Calculated properties

Nb5Ge3C [P63/mcm], (10-10) face, sites: 2
functional: RPA, on RPBE's structures
adsorption energy of CO in the random phase approximation: -1.60 eV

Ba2PdGe2Si [Pmm2], (110) surface, sites: 2
functional: RPA, on RPBE's structures
adsorption energy of CO in the random phase approximation: -0.72 eV

Ir2GaAl [P4/mmm], (111) surface, sites: 2
functional: RPA, on RPBE's structures
adsorption energy of CO in the random phase approximation: -1.61 eV

Zr3Sn2C2 [R-3m], (0001) surface, sites: 1
functional: RPA, on RPBE's structures
adsorption energy of CO in the random phase approximation: 0.02 eV

TiRh3Al2 [Cmmm], (001) face, sites: 2
functional: RPA, on RPBE's structures
adsorption energy of CO in the random phase approximation: -0.63 eV

AgCuSiSe3 [Cc], (010) face, sites: 1
functional: RPA, on RPBE's structures
adsorption energy of CO in the random phase approximation: -0.38 eV

B2 IrAl [Pm-3m], (110) surface, sites: 2
functional: RPA, on RPBE's structures
adsorption energy of CO in the random phase approximation: -1.70 eV

Ca6NiAu5 [P4/mmm], (001) face, sites: 2
functional: RPA, on RPBE's structures
remark: relaxed again to a volume 8% larger than its try's
adsorption energy of CO in the random phase approximation: -1.66 eV

RhIn2 [P4/mmm], (100) face, sites: 2
functional: RPA, on RPBE's structures
adsorption energy of CO in the random phase approximation: -0.94 eV

Nb3Ir5 [P4/mmm], (001) surface
functional: RPA, on RPBE's structures
adsorption energy of CO in the random phase approximation: -2.20 eV

Zr3Ga2N2 [R-3m], (0001) surface, sites: 2
functional: RPA, on RPBE's structures
adsorption energy of CO in the random phase approximation: -0.03 eV

Ba2PdGeSi2 [Fmmm], (111) face
functional: RPA, on RPBE's structures
adsorption energy of CO in the random phase approximation: -0.73 eV

KAg3Au2 [P6/mmm], (10-11) face, sites: 2
functional: RPA, on RPBE's structures
remark: relaxed again to a volume 9% larger than its try's
adsorption energy of CO in the random phase approximation: -0.07 eV

RhAuSn2 [P-3m1], (10-10) face, sites: 2
functional: RPA, on RPBE's structures
adsorption energy of CO in the random phase approximation: -0.61 eV

Zr7C3Te6 [P-31m], (0001) face, sites: 2
functional: RPA, on RPBE's structures
adsorption energy of CO in the random phase approximation: -1.20 eV

TiSiAs [P4/nmm], (001) surface, sites: 1
functional: RPA, on RPBE's structures
adsorption energy of CO in the random phase approximation: -0.20 eV

ZrRh3Au2 [R3m], (0001) face
functional: RPA, on RPBE's structures
adsorption energy of CO in the random phase approximation: -1.99 eV

ZrTa2Al2C2 [R-3m], (0001) face, sites: 2
functional: RPA, on RPBE's structures
adsorption energy of CO in the random phase approximation: -1.40 eV

NiAs-type IrSn, (10-10) face, sites: 2
functional: RPA, on RPBE's structures
adsorption energy of CO in the random phase approximation: -1.47 eV

SrCu2SiS4 [I-42m], (001) face, sites: 1
functional: the study of adsorption in the RPA (on RPBE's orbitals and r2SCAN+rVV10's structures)
adsorption energy of CO in the random phase approximation: -0.15 eV

Mg2HfTiN4 [C2/c], (20-1) face, sites: 2
functional: the study of adsorption in the RPA (on RPBE's orbitals and r2SCAN+rVV10's structures)
adsorption energy of CO in the random phase approximation: -0.25 eV
E_top − E_other for CO (RPA, most favorable other site): -0.17 eV

PtAlSi [F-43m], (111) surface, sites: 2
functional: RPA, on RPBE's structures
adsorption energy of CO in the random phase approximation: -0.51 eV

YBi2CuO4Br2 [I-4m2], (001) face, sites: 1
functional: RPA, on RPBE's structures
adsorption energy of CO in the random phase approximation: -0.66 eV

face-centered cubic rhodium, (111) face
functional: RPA, on RPBE's structures
adsorption energy of CO in the random phase approximation: -1.53 eV